| formula | symmetry | system | method | remark | result |
|---|---|---|---|---|---|
| otherwise hydrogen-covered (0001) face of 4H-SiC | - | band of the Si-H stretch of SiH bonded to three C (one mode per cell) at the reacting site before the step Cl* + H* → HCl(g) (at two neighbouring top atoms (Si-Cl and Si-H)), slab model with a cell area of 1.0 nm² | rev-vdW-DF2 | - | harmonic wavenumber 2125 cm-1 |
| corundum (alumina) | - | H interstitial (H_i), charge +1, C1 symmetry, local vibrational mode: the 2nd highest of 3, a bend or wag of H across its bond to O | HSE06 at r²SCAN's lattice | - | harmonic wavenumber 1309 cm-1 |
| beta-silicon nitride | P63/m | complex of a H interstitial and a substitutional Ti impurity at the Si site (H_i–Ti_Si), charge -2, Cs symmetry, local vibrational mode: the 3rd highest of 7 | PBEsol at r²SCAN's lattice | - | harmonic wavenumber (84-site cell, one k-point) 1394 cm-1 |
| amorphous SiO2 with 4.1 OH per nm² | - | band of the O-H stretch of OH bonded to Si (one mode per cell) at the reacting site after the step O-H* + (O)2HfCl2* → (O)3HfCl* + HCl (earlier: HfCl4 binds at O-H and loses Cl as HCl, then the grafted group loses Cl as HCl to another O-H), 1.5 nm² cell | rev-vdW-DF2 | such values missed their lab check in r2SCAN+rVV10; one small patch, and a learned potential made the glass; the product may have lower forms | harmonic wavenumber 3726 cm-1 |
| otherwise H-terminated Si(110) | - | band of the rock of SiH3 bonded to Ge (4 modes per cell) at the reacting site after the step Si2H6(g) → SiH3* + SiH3* (at two bonded surface atoms (bare Ge and bare Ge)), slab model with a cell area of 1.3 nm² | rev-vdW-DF2 | the product may have lower forms | harmonic wavenumber (intensity-weighted mean) 492 cm-1 |
| gaseous WI2⁺ | - | quartet, cation of: tungsten diiodide | ωB97X-D3(BJ) | - | harmonic wavenumber (mode 1 of 3 in ascending order) 35 cm-1; harmonic wavenumber (mode 2 of 3 in ascending order) 228 cm-1; harmonic wavenumber (mode 3 of 3 in ascending order) 292 cm-1 |
| zinc-blende SiGe | F-43m | vacancy of Si next to interstitial H, an ordered alloy, charge 0, Cs symmetry, local vibrational mode: the 2nd highest of 3, a bend or wag of H across its bond to Ge | RPBE at r²SCAN's lattice | - | harmonic wavenumber (64-site cell, one k-point) 535 cm-1 |
| HfSiO4 | I41/amd | F on O's site next to Ti on Hf's site, charge +1, Cs symmetry, local vibrational mode: the only one, mainly a stretch of Si-F, in a phonon gap | r2SCAN | its lab check passed, but had no case like this | harmonic wavenumber 741 cm-1; harmonic wavenumber (³⁰Si in place of ²⁸Si at a Si 1.65 Å from the defect's F) 732 cm-1 |
| GaN(0001) with 0.75 ML NH2 and 0.25 ML NH3 on the top-layer Ga atoms | - | band of the Ga-N stretch of NH3 bonded to Ga (3 modes per cell), slab model with a cell area of 1.0 nm² | r²SCAN+rVV10 | the slab has an unscreened polarization field | harmonic wavenumber (intensity-weighted mean) 475 cm-1; harmonic wavenumber with D in place of H 442 cm-1 |
| hydroxylated m-HfO2(-111) surface (OH coverage: 2.3 nm⁻² terminal, 2.3 nm⁻² bridging) | - | band of the O-H stretch of hydrogen-bonded OH bonded to two Hf (the higher in wavenumber of 2 such; one mode per cell) at the reacting site after the step O-H* + HfI4 → O-HfI3* + HI, slab model with a cell area of 1.3 nm² | r²SCAN+rVV10 | such values missed their lab check in r2SCAN+rVV10; the product may have lower forms | harmonic wavenumber 3545 cm-1; harmonic wavenumber with D in place of H 2582 cm-1 |
| CuAu-I ordered InGaAs2 | P-4m2 | complex of a H interstitial and a substitutional Si impurity at the Ga site (H_i–Si_Ga), In and Ga in alternate (001) planes (the real alloy is mostly random), charge 0, Cs symmetry, local vibrational mode: the highest of 5, mainly a stretch of Si-H | r2SCAN | - | harmonic wavenumber 1946 cm-1; harmonic wavenumber (64-site cell, one k-point) 1952 cm-1; harmonic wavenumber (D in place of the defect's H) 1397 cm-1; harmonic wavenumber (³⁰Si in place of ²⁸Si at the defect's Si) 1945 cm-1 |
| bare Ru(0001) | - | band of the C-H stretch of CH bonded to two C and Ru (the lower in wavenumber of 2 such; 2 modes per cell) at the reacting site after the step aniline → NHPh* + H* (aniline dissociates at a bond to H), 1.0 nm² cell | rev-vdW-DF2 | such values missed their lab check in r2SCAN+rVV10; the product may have lower forms | harmonic wavenumber (intensity-weighted mean) 2987 cm-1 |